First-principles data

ωB97X-D3(BJ) gives gaseous BCl2(NEtMe)⁻ (doublet, anion of: dichloro(ethylmethylamino)borane) (remark: the ion is at best metastable) a zero point energy (ZPE) of 3.167 eV.

LAK on r2SCAN geometries predicts that 3C-SiC (F-43m) with In on 3.12% of the C sites (1.5×10²¹ cm⁻³) (periodic array of neutral dopants, at the undoped r2SCAN lattice, no spin-orbit coupling) (remark: not checked against measurements; one dopant per cell can't show mixed charge states) has a number of free carriers per dopant atom in the host bands of 0.00.

DFT-r2SCAN gives a Zn atom (with a share of the trapped electrons; neighbours O at 1.99, 2.00 and 2.12 Å; nearest metal Zn at 2.46 Å; 1.77 Å from the defect) at an O vacancy holding one H (charge -1; as H on metal; the missing O was bonded to 4 Zn; nearest metals Zn at 1.4 Å, Zn at 1.6 Å, Zn at 1.8 Å, Zn at 2.2 Å and Zn at 3.6 Å) in a-Ga-Zn-O (cation ratio Ga:Zn = 1:5) (remark: a learned potential made the glass; metals trap two of the electrons, and in HSE06 such forms are almost never as stable as charge +1) a sphere-projected s population difference for the same atom (defective minus defect-free) of 0.06.

r2SCAN-D4/SMD//B3LYP-D4 with no outer waters gives the aqueous conversion of [Hf(H3SiO4)2(OH)2(H2O)2] (octahedral, singlet, ligand bound by 2 O, protonated at O ×6) to [Hf(H3SiO4)2(OH)2(H2O)] (trigonal bipyramidal, singlet, ligand bound by 2 O, protonated at O ×6) (balanced by liquid water; ligand, in any protonation state: silicate) (remark: not checked against measurements) a standard ΔG at 25 °C of 23.2 kJ mol⁻¹.

r2SCAN with HSE06 band edges predicts that Hf_{Si} in sinoite (Si2ON2) (in the growth that favours it most, with chemical potentials relative to the elements of -2.08 eV for Hf and 0 eV for Si) (remark: not converged with the cell's size; not checked against measurements) has a ΔEf(q = 0) with the Fermi energy at the VBM of 2.33 eV, a ΔEf(q = -1) with the Fermi energy at the VBM of 8.16 eV, a ΔEf(q = -2) with the Fermi energy at the VBM of 13.27 eV and a formation energy (EF = Eg/2) of 2.33 eV.

DFT-r2SCAN gives Ir on Al's site in B2 RuAl [Pm-3m] (remark: not checked against measurements) a trace of the relaxation volume tensor of 2.9 Å3, a site-projected magnetic moment at the solute, μ_solute of 1.0 Bohr magnetons, a change in total magnetic moment due to the defect of 3.3 Bohr magnetons, a rate of change of formation energy with (001) in-plane biaxial tensile strain of -43 meV/% and a strain derivative of the defect formation energy under uniaxial tension along [100] of -15 meV/%.

scalar-relativistic r2SCAN gives an isolated C⁰–Mn⁰ atom pair (lowest electronic state found, relative to the separate atoms) (remark: not checked against measurements) a potential energy of interaction with the atoms 0.35 Å apart of 883.1 eV, a potential energy of interaction with the atoms 0.4 Å apart of 633.5 eV, a potential energy of interaction with the atoms 0.45 Å apart of 464.2 eV, a potential energy of interaction with the atoms 0.5 Å apart of 340.9 eV, a potential energy of interaction with the atoms 0.6 Å apart of 182.5 eV and a potential energy of interaction with the atoms 0.7 Å apart of 98.50 eV.

scalar-relativistic Hartree-Fock gives an isolated Si⁰–Lu⁰ atom pair (lowest electronic state found, relative to the separate atoms) (remark: not checked against measurements) a potential energy of interaction with the atoms 2 Å apart of 1.859 eV and a potential energy of interaction with the atoms 2.2 Å apart of -0.329 eV.